| Crystal | Space group | Case | Functional | Calculated band gap Eg [eV] |
|---|---|---|---|---|
| NiW | #166 | lattice parameters set to NiFe values | MS2 | 0.00 |
| LuSbP | C2 | on the lattice of LuSbAs | vdW-DF-cx | 0.00 |